## Fm-3m LuS(100) on Pmc21 AlGaN2(100) [wurtzite (11-20)]
r2SCAN+rVV10 with HSE06 band edges results
remark: this method failed a lab check: a barrier's change between two metals on one substrate
n-type Schottky barrier: 0.533 eV
p-type Schottky barrier: 3.86 eV